Calculated properties

Formula & Space group & System & Functional & Remark & Result \\
\hline
MgGa6Al & P4/mmm & Sn substituting for Ga (next to 8 Ga and 4 Mg), 16.7% Sn & DFT-r2SCAN & - & N(E) within ~0.4 eV of E_F 0.369 states/eV per atom \\
Nb4Ru5Ni & C2/m & - & DFT-r2SCAN & - & a 14.30 angstrom; b 4.220 angstrom; unit cell dimension c 5.339 angstrom; mass density 10.27 g/cm³; mean nearest-neighbour (NN) spacing 2.611 angstrom; conventional unit-cell parameter β 110.1 degrees \\
tetragonal ZrMoO4 (110) surface & No. 141 & film thickness 5.3 Å & MACE-MPA-0 (machine-learned potential) & - & surface energy 1.26 J m-2 \\
orthorhombic ZnGeO3 & No. 62 & Pt_Zn center, site fraction 1/8 & DFT-r2SCAN & - & a 5.128 angstrom; b 7.268 angstrom; unit cell dimension c 5.065 angstrom; average distance from the dopant site to its 4 nearest neighbors 2.033 angstrom; relative change in volume per atom 1.913 % \\
rhombohedral Zr5S8 & No. 166 & Cl_S center (4-fold site), site fraction 1/32 & BEEF-vdW & doubtful: the cells may differ in a second way, such as a distortion that only some of them made, so their differences needn't come from the stated change & N(E) within ~0.4 eV of E_F 0.384 states/eV per atom \\
orthorhombic Ni5Ge & No. 65 & - & MACE-MPA-0 (machine-learned potential) & - & VRH shear modulus G 74.09 GPa; isotropic Young's modulus in the Voigt–Reuss–Hill (VRH) scheme 196.8 GPa; ν (Hill average) 0.328; polycrystalline P-wave velocity 5.667 km s⁻¹; v_t (polycrystal) 2.865 km s⁻¹; Θ_D (elastic) 427.1 K \\
Y3Au4Ga2 & C2/m & - & OFR2 & - & calculated E_g 0.00 eV \\
tetragonal La2Au4Al3Si & No. 115 & - & DFT-PBEsol & - & N(E) within ~0.4 eV of E_F 0.501 states/eV per atom \\
monoclinic Cd5ZnSeTe5 & No. 8 & neutral Se_i center, 36-atom host supercell, chemical potentials taken from the elemental phases & r²SCAN+D3(BJ) & - & ΔE_f 0.50 eV \\
antiperovskite Sr3SnO & - & - & MACE-MPA-0 (machine-learned potential) & - & cell volume per atom 27.5 Å³ per atom \\
cubic Ba2CaRuO6 & No. 225 & - & HSEsol & not the ground state & calculated E_g 0.00 eV \\
BaSr2Ag6 & P6/mmm & Li substituting for Ag, 1 in 18 & DFT-r2SCAN & - & N(E) within ~0.4 eV of E_F 0.407 states/eV per atom \\